Simulation summary

At the DFT (PBEsol) level, an orthorhombic SnCu2Au(001) slab (space group Cmcm, No. 63) (film 6.6 angstroms in thickness) shows a density of states N(E) averaged over approximately E_F ± 0.2 eV of 0.384 states/eV per atom. At the HSE06@PBE level, rhombohedral In3AlCd2O8 (space group R-3m, No. 166) shows a calculated band gap E_g of 2.5 eV. At the HSE06 hybrid DFT level, a sheet of AuBr shows an IP of 5.9 eV. At the MACE-MPA-0 (machine-learned potential) level, cubic Zn4TeS3 (space group P-43m, No. 215) shows a mixing enthalpy with respect to F-43m ZnTe and F-43m ZnS of 63.91 meV/atom. At the DFT (PBE) level, an orthorhombic NiCo2VSi2(100) slab (space group Pmn2_1, No. 31) (film 3.6 angstroms in thickness) shows a work function of 4.6 eV. According to r2SCAN meta-GGA, a body-centered tetragonal zinc monoxide(100) slab (film 5.5 angstroms in thickness) has an IP of 5.4 eV. Experiment gives ZnO (P63mc) an ionisation energy of 7.82 eV (photothreshold). According to DFT (PBE), a neutral nitrogen vacancy defect (Vac_N) (site 2 of 4) in α-trisilicon tetranitride (space group P31c, No. 159) (28-atom simulation cell, N-rich chemical potentials) (remark: doubtful) has a formation energy E_f of 5.5 eV. According to HSE06@PBE, the (11-20) surface of KNaF2 (space group R-3m) (5.2 Å film) has an IP of 7.5 eV. At the DFT (PBE) level, monoclinic ZrHfY4Si2O14 (space group Cm, No. 8) (remark: doubtful) shows a hole effective mass (harmonic mean over directions) of 1.731 m_0. At the DFT (PBEsol) level, a trigonal FeCrTe2(10-10) slab (space group P-3m1, No. 164) (film 3.5 angstroms in thickness) shows a mean distance to the closest neighbouring atom of 2.628 Å, a z_max − z_min of the slab's atomic positions of 2.313 Å and a minimum distance between any two atoms of 2.616 Å. According to r2SCAN meta-GGA, a trigonal InBPAs(11-20) slab (space group P3m1, No. 156) (film 5.6 angstroms in thickness) (remark: doubtful: it includes the strain energy of another functional's geometry) has a surface energy σ of 0.4 J m⁻². At the DFT (PBEsol) level, orthorhombic CuCoO4 (space group Cmmm, No. 65) shows a volume per atom of 9 Å3/atom. At the PBE+D3(BJ) level, Ruddlesden–Popper caesium tetrachlorocadmate shows a bulk elastic modulus of 22 GPa. At the revPBE level, the (111) surface of Cu2O (space group Pn-3m) (7.3 Å film) (remark: doubtful: it includes the strain energy of another functional's geometry) shows a surface energy σ of 0.5 J m⁻². At the MACE-MPA-0+D3(BJ) (machine-learned potential) level, a neutral N interstitial in wurtzite AlN (space group P63mc) (under -0.5% of biaxial strain in the (0001) plane, 36-atom cell, N-rich) shows a formation energy E_f of 3.9 eV. According to DFT (PBE), Sn4Si3GeO16 (space group Pmm2) has a hole effective mass (harmonic mean over directions) of 1.483 m_0. At the PBE+D3(BJ) level, a two-dimensional (2D) nanosheet of FeOCl-type zirconium nitride bromide (1 layer thick) shows a conduction-band effective mass of 0.32 m_0. At the DFT (PBE) level, a trigonal GaSc2N3(10-10) slab (space group P-3m1, No. 164) (film 10.9 angstroms in thickness) shows an electron affinity (EA) of 3.3 eV. According to DFT (PBE), orthorhombic Sn5Ba2Ge (space group Amm2, No. 38) has a calculated band gap E_g of 0.0 eV. At the MACE-MPA-0 (machine-learned potential) level, cubic RuMo (space group Pm-3m, No. 221) shows a volume per atom of 15 Å3/atom. At the DFT-LDA level, the (110) surface of WMoSi4 (space group P4/mmm) (6.8 Å film) shows a work function of 4.5 eV. According to r2SCAN meta-GGA, an orthorhombic NiPdSi2(010) slab (space group Pmn2_1, No. 31) (film 10.7 angstroms in thickness) has a surface energy σ of 1.8 J m⁻². At the rev-vdW-DF2 level, iron on the molybdenum site (Fe_Mo) in hexagonal MoWS2Se2 (space group P-6m2, No. 187) (with 11.1% iron) shows a net μ_spin per cell of 2.007 Bohr magnetons and a largest single-site spin moment (m_max) of 1.297 Bohr magnetons. At the DFT (PBE) level, monoclinic Y2GeSiO7 (space group Cm, No. 8) shows a lattice parameter a of 6.984 Å, a unit-cell parameter b of 9.151 Å and a lattice parameter c of 4.907 Å.